Computed values

SrCa3Cu2O6 (Cm) was studied in r²SCAN and HSE06, where its elastic tensor component C11 equals 244 GPa, its elastic tensor component C12 equals 108 GPa, its elastic tensor component C13 equals 62.0 GPa, its elastic tensor component C22 equals 259 GPa, its elastic tensor component C23 equals 48.6 GPa and its elastic tensor component C33 equals 179 GPa.
MgH4C4O6 (#23) was studied in r2SCAN, where its elastic tensor component C44 equals 29.9 GPa, its elastic tensor component C55 equals 30.0 GPa and its elastic tensor component C66 equals 34.6 GPa.
Within r2SCAN, Cu2Al2TeSe3 (C2) is found to have an elastic tensor component C46 of 0.5 GPa.
ZnBiO3 (#146) was studied in r2SCAN, where its elastic tensor component C15 equals -20.1 GPa.
Within r2SCAN, 6H-zinc sulphide is found to have an elastic tensor component C11 of 130 GPa, an elastic tensor component C12 of 60.1 GPa, an elastic tensor component C13 of 45.3 GPa, an elastic tensor component C33 of 148 GPa and an elastic tensor component C44 of 30.6 GPa.
Within r2SCAN, YBi(PO4)2 (I-4m2) is found to have an elastic tensor component C11 of 242 GPa, an elastic tensor component C12 of 35.3 GPa, an elastic tensor component C13 of 97.7 GPa, an elastic tensor component C33 of 358 GPa, an elastic tensor component C44 of 54.2 GPa and an elastic tensor component C66 of 10.8 GPa.
Within r²SCAN+rVV10 and r²SCAN, NbAg3Te4 (#215) is found to have an elastic tensor component C11 of 45.2 GPa, an elastic tensor component C12 of 12.5 GPa and an elastic tensor component C44 of 8.6 GPa.
Within r2SCAN, rhombohedral cesium lead fluoride is found to have an elastic tensor component C11 of 47.4 GPa, an elastic tensor component C12 of 38.6 GPa, an elastic tensor component C13 of 23.2 GPa, an elastic tensor component C33 of 39.9 GPa, an elastic tensor component C44 of 8.0 GPa and an elastic tensor component C14 of -0.5 GPa.
Within r²SCAN+rVV10 and r²SCAN, GaYBa2S5 (#36) is found to have an elastic tensor component C44 of 18.3 GPa, an elastic tensor component C55 of 39.9 GPa and an elastic tensor component C66 of 31.1 GPa.
Within r2SCAN, MgP2 (#33) is found to have an elastic tensor component C11 of 96.0 GPa, an elastic tensor component C12 of 43.2 GPa, an elastic tensor component C13 of 44.6 GPa, an elastic tensor component C22 of 81.5 GPa, an elastic tensor component C23 of 47.6 GPa and an elastic tensor component C33 of 81.6 GPa.
Within r2SCAN, LaCa3P3 (#198) is found to have an elastic tensor component C11 of 114 GPa, an elastic tensor component C12 of 24.7 GPa and an elastic tensor component C44 of 26.9 GPa.
Al3FeSr2O8 (#4) was studied in r²SCAN+U and HSE06, where its elastic tensor component C11 equals 152 GPa, its elastic tensor component C12 equals 68.9 GPa, its elastic tensor component C13 equals 51.5 GPa, its elastic tensor component C22 equals 122 GPa, its elastic tensor component C23 equals 36.4 GPa and its elastic tensor component C33 equals 120 GPa.
Within r2SCAN, CaZrAs2O8 (#119) is found to have an elastic tensor component C11 of 259 GPa, an elastic tensor component C12 of 47.2 GPa, an elastic tensor component C13 of 98.3 GPa, an elastic tensor component C33 of 366 GPa, an elastic tensor component C44 of 69.5 GPa and an elastic tensor component C66 of 24.9 GPa.
Li2SO4·H2O (#4) was studied in r2SCAN, where its elastic tensor component C46 equals -0.8 GPa.
Within r2SCAN, CsBe2(BO3)F2 (R32) is found to have an elastic tensor component C11 of 206 GPa, an elastic tensor component C12 of 59.0 GPa, an elastic tensor component C13 of 26.9 GPa, an elastic tensor component C33 of 44.8 GPa, an elastic tensor component C44 of 21.1 GPa and an elastic tensor component C14 of 10.4 GPa.
Al14Mg3O24 (#8) was studied in r2SCAN, where its elastic tensor component C46 equals -31.0 GPa.
Ag2CdSiSe2S2 (Fmm2) was studied in r2SCAN, where its elastic tensor component C44 equals 15.0 GPa, its elastic tensor component C55 equals 21.3 GPa and its elastic tensor component C66 equals 10.1 GPa.
Within r²SCAN+rVV10 and r²SCAN, CaNb2F12 (C2) is found to have an elastic tensor component C11 of 29.6 GPa, an elastic tensor component C12 of 9.6 GPa, an elastic tensor component C13 of 12.0 GPa, an elastic tensor component C22 of 29.9 GPa, an elastic tensor component C23 of 9.4 GPa and an elastic tensor component C33 of 43.2 GPa.
Within r2SCAN, Be2Si2As3P (C2) is found to have an elastic tensor component C46 of 0.4 GPa.
Ag2BaGeSe2S2 (#5) was studied in r²SCAN+rVV10 and r²SCAN, where its elastic tensor component C46 equals -4.2 GPa.
Zn2Si2AsP3 (#5) was studied in r2SCAN, where its elastic tensor component C11 equals 165 GPa, its elastic tensor component C12 equals 63.6 GPa, its elastic tensor component C13 equals 41.2 GPa, its elastic tensor component C22 equals 142 GPa, its elastic tensor component C23 equals 61.1 GPa and its elastic tensor component C33 equals 165 GPa.
Within r²SCAN+U and HSE06, TaCrMn2O6 (#146) is found to have an elastic tensor component C15 of -4.4 GPa.
Within r²SCAN+rVV10 and r²SCAN, SrSiAs2 (#122) is found to have an elastic tensor component C11 of 124 GPa, an elastic tensor component C12 of 48.2 GPa, an elastic tensor component C13 of 33.4 GPa, an elastic tensor component C33 of 51.1 GPa, an elastic tensor component C44 of 22.9 GPa and an elastic tensor component C66 of 15.7 GPa.
Within r²SCAN and PBEsol+U, Cr4Se3S3 (#146) is found to have an elastic tensor component C11 of 136 GPa, an elastic tensor component C12 of 35.4 GPa, an elastic tensor component C13 of 38.7 GPa, an elastic tensor component C33 of 107 GPa, an elastic tensor component C44 of 54.5 GPa and an elastic tensor component C14 of -2.3 GPa.
Within r2SCAN, Cu2MgTiS4 (I-42m) is found to have an elastic tensor component C11 of 99.7 GPa, an elastic tensor component C12 of 71.9 GPa, an elastic tensor component C13 of 66.3 GPa, an elastic tensor component C33 of 93.8 GPa, an elastic tensor component C44 of 26.0 GPa and an elastic tensor component C66 of 33.2 GPa.
Al4SrS7 (#31) was studied in r2SCAN, where its elastic tensor component C11 equals 47.7 GPa, its elastic tensor component C12 equals 13.9 GPa, its elastic tensor component C13 equals 6.3 GPa, its elastic tensor component C22 equals 61.9 GPa, its elastic tensor component C23 equals 1.3 GPa and its elastic tensor component C33 equals 38.3 GPa.
Within r2SCAN, SnBeAsP (#9) is found to have an elastic tensor component C44 of 62.0 GPa, an elastic tensor component C55 of 62.2 GPa, an elastic tensor component C66 of 36.4 GPa, an elastic tensor component C15 of -0.8 GPa, an elastic tensor component C25 of 0.8 GPa and an elastic tensor component C35 of -0.3 GPa.
Within r2SCAN, Ba3B2N4 (P212121) is found to have an elastic tensor component C44 of 15.6 GPa, an elastic tensor component C55 of 34.9 GPa and an elastic tensor component C66 of 23.7 GPa.
Ga2Te2Se (#9) was studied in r²SCAN+rVV10 and r²SCAN, where its elastic tensor component C44 equals 20.9 GPa, its elastic tensor component C55 equals 18.9 GPa, its elastic tensor component C66 equals 13.0 GPa, its elastic tensor component C15 equals 0.8 GPa, its elastic tensor component C25 equals -1.0 GPa and its elastic tensor component C35 equals 2.8 GPa.
BaAg2GeSe4 (I222) was studied in r²SCAN+rVV10 and r²SCAN, where its elastic tensor component C44 equals 13.9 GPa, its elastic tensor component C55 equals 16.0 GPa and its elastic tensor component C66 equals 23.2 GPa.
AlAgGeS4 (#82) was studied in r2SCAN, where its elastic tensor component C11 equals 59.3 GPa, its elastic tensor component C12 equals 21.8 GPa, its elastic tensor component C13 equals 37.2 GPa, its elastic tensor component C33 equals 57.1 GPa, its elastic tensor component C44 equals 26.3 GPa and its elastic tensor component C66 equals 22.0 GPa.
Fe2CaSrAs2F2 (#99) was studied in r²SCAN and PBEsol+U, where its elastic tensor component C11 equals 133 GPa, its elastic tensor component C12 equals 39.5 GPa, its elastic tensor component C13 equals 47.3 GPa, its elastic tensor component C33 equals 93.7 GPa, its elastic tensor component C44 equals 44.0 GPa and its elastic tensor component C66 equals 45.1 GPa.